Computed values

LDA run on Mg2TiGeO6 [R3], -2% biaxial strain in the (0001) plane (remark: doubtful: the differences between the cells may be largely numerical noise or rounding) finished: harmonic mean of the directional hole effective masses = 1.314 m0
LDA run on rutile HfO2, -0.8% biaxial strain in the (001) plane finished: electron effective mass = 0.74 m0
r2SCAN run on tetragonal Ni9Al2Ge [P4/mmm] (remark: doubtful) finished: electronic DOS in a window of about ±0.4 eV centered on the Fermi energy = 0.590 states/eV per atom, spin polarisation near the Fermi level = -45.46 %
LDA run on orthorhombic Sn2SSe [Pmn21] finished: ΔHf = -0.45 eV/atom
PBEsol run on Zr2CSn MAX phase [P63/mmc] finished: electronic DOS in a window of about ±0.2 eV centered on the Fermi energy = 0.394 states/eV per atom
PBEsol run on HfVO4 [Pc], spins ferromagnetic finished: net magnetic moment μ = 0.17 Bohr magnetons per atom
PBE run on tetragonal KAgIn2Se4 [I-4], at 2 GPa finished: V/N = 28.4 Å³ per atom
SevenNet-l3i5 (machine-learned potential) run on Mg4PdZn [C2/m], -1% uniaxial strain along [010] (remark: doubtful: it relaxed to a cell whose proportions differ from the given one's by over 8%) finished: strain-induced change in total energy = 0.130 meV per atom, applied uniaxial stress (σ > 0 for tension) = -0.233 GPa